Task: estimate the r2SCAN result for ZrRuGa (space group P-62m).
Answer: plasma frequency 2.30 eV, rms Fermi velocity 3.52 ×10⁵ m/s, resistivity times mean free path 35.0 ×10⁻¹⁶ Ω m², lowest plasma frequency 1.77 eV, highest plasma frequency 3.10 eV and resistivity times mean free path along best axis 22.4 ×10⁻¹⁶ Ω m²

Task: estimate the r2SCAN+rVV10 result for CrSb2S6 (space group C2/m).
Answer: plasma frequency 1.87 eV, rms Fermi velocity 3.47 ×10⁵ m/s, resistivity times mean free path 51.7 ×10⁻¹⁶ Ω m², lowest plasma frequency 0.38 eV, highest plasma frequency 2.81 eV and resistivity times mean free path along best axis 24.0 ×10⁻¹⁶ Ω m²

Q: What does r2SCAN give for CrMnCo4 (space group C2/m)?
A: The plasma frequency is 4.15 eV, the rms Fermi velocity is 3.67 ×10⁵ m/s, the resistivity times mean free path is 12.6 ×10⁻¹⁶ Ω m², the lowest plasma frequency is 3.37 eV, the highest plasma frequency is 4.82 eV and the resistivity times mean free path along best axis is 11.2 ×10⁻¹⁶ Ω m².

Q: What does r2SCAN give for Ta3Ir4Zn (space group P4/mmm)?
A: The plasma frequency is 6.62 eV, the rms Fermi velocity is 5.89 ×10⁵ m/s, the resistivity times mean free path is 7.36 ×10⁻¹⁶ Ω m², the lowest plasma frequency is 5.79 eV, the highest plasma frequency is 7.00 eV and the resistivity times mean free path along best axis is 6.41 ×10⁻¹⁶ Ω m².

Q: What does r2SCAN give for RuB2-type OsB2?
A: The plasma frequency is 4.62 eV, the rms Fermi velocity is 6.37 ×10⁵ m/s, the resistivity times mean free path is 15.5 ×10⁻¹⁶ Ω m², the lowest plasma frequency is 4.28 eV, the highest plasma frequency is 5.05 eV and the resistivity times mean free path along best axis is 12.7 ×10⁻¹⁶ Ω m².

Task: estimate the r2SCAN result for Sc6CoGa5 (space group Cmmm).
Answer: plasma frequency 2.67 eV, rms Fermi velocity 3.26 ×10⁵ m/s, resistivity times mean free path 25.3 ×10⁻¹⁶ Ω m², lowest plasma frequency 2.47 eV, highest plasma frequency 2.80 eV and resistivity times mean free path along best axis 23.7 ×10⁻¹⁶ Ω m²

Q: What does r2SCAN give for Ni5Rh4Cu (space group C2/m)?
A: The plasma frequency is 4.89 eV, the rms Fermi velocity is 3.31 ×10⁵ m/s, the resistivity times mean free path is 8.84 ×10⁻¹⁶ Ω m², the lowest plasma frequency is 4.34 eV, the highest plasma frequency is 5.21 eV and the resistivity times mean free path along best axis is 8.18 ×10⁻¹⁶ Ω m².

Task: estimate the r2SCAN result for BaAuAl (space group P4/nmm).
Answer: plasma frequency 4.30 eV, rms Fermi velocity 6.05 ×10⁵ m/s, resistivity times mean free path 16.6 ×10⁻¹⁶ Ω m², lowest plasma frequency 1.46 eV, highest plasma frequency 5.16 eV and resistivity times mean free path along best axis 11.6 ×10⁻¹⁶ Ω m²

Q: What does r2SCAN give for SrIrPt (space group Imma)?
A: The plasma frequency is 4.01 eV, the rms Fermi velocity is 4.94 ×10⁵ m/s, the resistivity times mean free path is 16.8 ×10⁻¹⁶ Ω m², the lowest plasma frequency is 3.49 eV, the highest plasma frequency is 4.75 eV and the resistivity times mean free path along best axis is 12.2 ×10⁻¹⁶ Ω m².

Q: What does r2SCAN give for SrAu5Ga (space group I-4m2)?
A: The plasma frequency is 4.47 eV, the rms Fermi velocity is 7.04 ×10⁵ m/s, the resistivity times mean free path is 19.1 ×10⁻¹⁶ Ω m², the lowest plasma frequency is 4.35 eV, the highest plasma frequency is 4.53 eV and the resistivity times mean free path along best axis is 18.2 ×10⁻¹⁶ Ω m².

Q: What does r2SCAN+rVV10 give for Ba2Cu2Ga (space group R-3m)?
A: The plasma frequency is 3.79 eV, the rms Fermi velocity is 5.43 ×10⁵ m/s, the resistivity times mean free path is 20.8 ×10⁻¹⁶ Ω m², the lowest plasma frequency is 2.33 eV, the highest plasma frequency is 4.33 eV and the resistivity times mean free path along best axis is 16.9 ×10⁻¹⁶ Ω m².

Q: What does r2SCAN give for LiEu2 (space group I4/mmm)?
A: The plasma frequency is 1.97 eV, the rms Fermi velocity is 2.12 ×10⁵ m/s, the resistivity times mean free path is 30.1 ×10⁻¹⁶ Ω m², the lowest plasma frequency is 0.88 eV, the highest plasma frequency is 2.33 eV and the resistivity times mean free path along best axis is 21.6 ×10⁻¹⁶ Ω m².